Q: What does rev-vdW-DF2 give for the reaction (CH3)2NNH2* → N(CH3)2* + NH2* on Ru(0001) precovered with 1.9 (MeCp) per nm² (1.59 nm² surface supercell)?
A: The N–N separation in the transition state of the bond undergoing scission is 1.85 Å, the magnitude of the imaginary vibrational wavenumber at the saddle point, slab kept rigid is 414 cm⁻¹, the net Bader charge of the adsorbate at the transition state is -0.12 e and the ZPE difference between transition state and initial state is -0.09 eV.

Q: What does rev-vdW-DF2 give for the reaction (CH3)2NNH2* → N(CH3)2* + NH2* on Mo(110) precovered with 2.3 acac per nm² (1.75 nm² cell, acac: acetylacetonate) (remark: the layer has a lower arrangement that the search missed)?
A: The N–N separation in the transition state of the bond undergoing scission is 1.84 Å, the magnitude of the imaginary vibrational wavenumber at the saddle point, slab kept rigid is 507 cm⁻¹, the net Bader charge of the adsorbate at the transition state is -0.19 e and the ZPE difference between transition state and initial state is -0.11 eV.